Computed values

When monoclinic lanthanum aluminum nitride (LaAlN2) (P21/c) is calculated with HSE06 hybrid DFT, the ion-clamped dielectric constant is 5.79, the wavenumber of the lowest optical phonon at the Γ point is 64 cm⁻¹ and the top of the phonon spectrum at Γ with the LO–TO correction applied is 858 cm⁻¹.
We ran r2SCAN meta-GGA on AuGe5Te4 (R-3m) and found that its enthalpy of formation is 0.06 eV atom⁻¹.
When cubic LiCd3 intermetallic (Pm-3m) is calculated with DFT-LDA, the K0 is 59 GPa.
When orthorhombic barium strontium copper oxide (BaSrCu4O8) (Cmmm) (temperature: 300) is calculated with r2SCAN meta-GGA, the c-axis phonon thermal conductivity κph at room temperature (Boltzmann transport equation, r²SCAN meta-GGA) is 3.04 W m-1 K-1.
We ran r2SCAN meta-GGA on tetragonal RuAl3 intermetallic (P42/mnm) and found that its K0 is 123 GPa.
We ran r2SCAN meta-GGA on orthorhombic beryllium tin phosphide (BeSnP2) (Pna21) and found that its computed VBM–CBM gap is 1.09 eV.
When Pa2Sn5Ge (P4/mmm) is calculated with r2SCAN meta-GGA, the volume per atom is 24.0 A^3/atom.
We ran r2SCAN, for the best-conducting or the mean polarisation on tetragonal CuLuAsO (P4/nmm) and found that its lowest plasmon excitation energy (polarization-averaged or polarized along the best-conducting direction) is 1.93 eV.
When monoclinic Al2CuSi2As5 (C2) is calculated with r2SCAN meta-GGA, the enthalpy of formation is -0.29 eV atom⁻¹.
We ran r2SCAN meta-GGA on NaNbO3 (Pmc21) (remark: without LO-TO splitting) and found that its maximum zone-center phonon frequency (no LO-TO splitting) is 917 cm⁻¹.
We ran r2SCAN meta-GGA on In4Bi3 (I-43d) and found that its rigidity modulus is 12 GPa and its modulus of elasticity is 33 GPa.
We ran phonons alone in r2SCAN, at 300 K on orthorhombic scandium aluminum silicide (ScAlSi) (Cmcm) (spin-orbit: if heavy) and found that its resistivity due to phonon scattering at room temperature, calculated with the r2SCAN functional and any correction for spin-orbit interaction is 13.12 micro-ohm cm and its r2SCAN electron mean free path at room temperature, including any spin-orbit correction is 10.9 nm.
We ran HSE06 hybrid DFT on ZnGe5As2 (P-4m2) and found that its volume per atom is 22.9 A^3/atom.
When orthorhombic lithium copper silicide (LiCuSi) (Pnma) (wavelength: 532, thickness: 10) is calculated with DFT (PBEsol), the reflectivity difference ΔR between polarisations at λ = 532 nm is 12 points.
We ran r2SCAN meta-GGA on the cubic Mg6GeO8 (311) surface (Fm-3m) (remark: may be polar) and found that its E_surf is 2.16 J m⁻².
When Au4Al3 (Im-3m) is calculated with r2SCAN meta-GGA, the volume per atom is 17.2 A^3/atom.